PbF2(111)–Cr(110) interface / r²SCAN+rVV10 (remark: this method failed a lab check: a work of adhesion's change between two substrates) / work of separation (WoS) 1.26 J m-2 / work of adhesion (lesser of the work of separation and twice the metal surface energy) 1.26 J m-2 / equilibrium contact angle 127 °
Ba2OTe(001)/YN(100) heterojunction, fit 2 / r²SCAN+rVV10 with HSE06 band edges / ΔEv (Ba2OTe relative to YN) -0.834 eV / ΔEc (Ba2OTe relative to YN) 0.517 eV
monolayer ZrNCl on Os(10-10) / r²SCAN+rVV10 with HSE06 band edges (remark: this method failed a lab check: a barrier's change between two contacts, against spectra) / n-type Schottky barrier 0.106 eV / p-type Schottky barrier 2.78 eV
Ca(111)/Ca3SiO(110) interface, fit 3 / r²SCAN+rVV10 with HSE06 band edges (remark: this method failed a lab check: a barrier's change between two metals on one substrate) / n-type Schottky barrier 0.582 eV / p-type Schottky barrier -0.0285 eV
hexagonal Ta4AlC3 [P63/mmc] / r²SCAN+rVV10 / work of adhesion to Ni(111) (r2SCAN+rVV10) 5.43 J m-2
R-3m Th3N4(0001) on P63/mmc WSe2(0001), fit 2 / r²SCAN+rVV10 with HSE06 band edges / ΔEv (Th3N4 relative to WSe2) 0.103 eV / ΔEc (Th3N4 relative to WSe2) 0.922 eV
Bi2OS2(001)/BaMoO4(001) / r²SCAN+rVV10 / work of interfacial separation 0.534 J m-2 / closest atomic contact across the interface 2.83 angstrom / interface dipole barrier 0.206 eV
interface of β-AlGaO3 with β-Al0.5In0.25Ga1.25O3 grown on β-AlGaO3(010) / a dielectric-dependent hybrid + SOC / ΔEc (β-Al0.5In0.25Ga1.25O3 relative to β-AlGaO3) -0.971 eV / theoretical band gap Eg of β-AlGaO3 6.41 eV / theoretical band gap Eg of β-Al0.5In0.25Ga1.25O3 5.25 eV
P-3m1 HfS2(0001) on P42/mnm MgF2(100) / r²SCAN+rVV10 with HSE06 band edges / ΔEv (HfS2 relative to MgF2) 4.58 eV / ΔEc (HfS2 relative to MgF2) -3.21 eV
tetragonal MoO2(001)/Nb5Se4(110) / r²SCAN+rVV10 / work of interfacial separation 1.48 J m-2 / closest atomic contact across the interface 2.05 angstrom / work function of MoO2 minus that of Nb5Se4 0.741 eV
TiS3 monolayer in contact with CoSi2(111) / r²SCAN+rVV10 / ideal work of separation (unrelaxed) 0.430 J m-2 / equilibrium interlayer distance deq 2.93 angstrom / work function Φ of the contact 5.21 eV / vacuum level change (sheet-covered minus bare surface) -0.209 eV
Ba4Te2I3 [P-3m1], partner: Ag(001) / r²SCAN / r2SCAN work of adhesion to Ag(001) 0.11 J m-2 / adhesion-to-cohesion ratio for contact with silver (001) at the r²SCAN level 0.06 / γ_int with Ag(001) (r2SCAN) 0.90 J m-2